Crystal & Space group & Case & Method & Remark & Surface energy [J/m²] & expt. \\
\hline
hcp Cu & - & (0001)-oriented surface, 16.5 Å film & r²SCAN & - & 1.5 & Cu (Fm-3m): mean surface energy 1.65 J/m² (solid-vapour) \\
Ga3PAs2 & P63mc & (10-10) surface, 6.8 Å film & PET-OMat-S+D3(BJ) (machine-learned potential) & - & 0.8 & - \\
ZrHf3O8 & Cmmm, #65 & (0 1 0)-oriented surface, 3.5 Å film & PBE & - & 1.9 & - \\
PbSnSTe & R3m, #160 & (11-20)-oriented surface, 8.6 Å film & r2SCAN+rVV10 & doubtful: it includes the strain energy of another functional's geometry & 0.4 & - \\
Sc2In & P63/mmc, #194 & (10-10)-oriented surface, 8.6 Å film & PET-MAD-S 1.6 (machine-learned potential) & - & 1.4 & - \\
NbCo6Ge6 & P6/mmm, #191 & (10-11)-oriented surface, 7.5 Å film & r²SCAN & doubtful: it includes the strain energy of another functional's geometry & 1.7 & - \\
WPtNi & Imm2 & (100) surface, 6.8 Å film & PBE & doubtful: it includes the strain energy of another functional's geometry & 2.9 & - \\
KAlMo2O8 & P-3m1 & (10-10) surface, 9.7 Å film & r²SCAN & doubtful: it includes the strain energy of another functional's geometry & 2.1 & - \\
Ga4AlP2As3 & R3m, #160 & (11-20)-oriented surface, 3.9 Å film & PET-OMat-S (machine-learned potential) & - & 0.5 & - \\
AlN & Fm-3m & (001) surface, 4.0 Å film & rVV10 & - & 1.5 & - \\
Cs2SnBr2I4 & I4/mmm, #139 & (1 0 1)-oriented surface, 6.8 Å film & vdW-DF2 & doubtful: it includes the strain energy of another functional's geometry & 0.2 & - \\
Ni & - & (1 1 0)-oriented surface, 3.7 Å film & PBEsol & doubtful: it includes the strain energy of another functional's geometry & 3.1 & Ni (Fm-3m): mean surface energy 2.3 J/m² \\
WHfO4 & Pmmm, #47 & (0 1 0)-oriented surface, 10.3 Å film & r²SCAN & doubtful: it includes the strain energy of another functional's geometry & 1.2 & - \\
Al2NP & P-4m2, #115 & (1 0 0)-oriented surface, 16.0 Å film & MACE-MPA-0 (machine-learned potential) & - & 0.8 & - \\
VCoSi & Pnma, #62 & (0 1 0)-oriented surface, 7.1 Å film & LDA & doubtful: it includes the strain energy of another functional's geometry & 3.5 & - \\
beta-tin-type InSb & I-4m2, #119 & (1 0 0)-oriented surface, 11.6 Å film & CHGNet 0.3.0 (machine-learned potential) & - & 0.1 & - \\